According to DFT-r2SCAN, InGa2Sc3N6 in Amm2 (-1% biaxial strain in the (001) plane) has a theoretical band gap of 0.76 eV.